Simulation summary

ZrPtCoZn in I-4m2, #119 | optB88-vdW (remark: doubtful: it includes the strain energy of another functional's geometry) | formation energy: -0.58 eV/atom